Calculated properties

Within DFT-r2SCAN, BaPd2Sb2 [P4/mmm, tetragonal] is found to have a lowest optical phonon at the zone centre (negative if imaginary) of 46.72 cm⁻¹.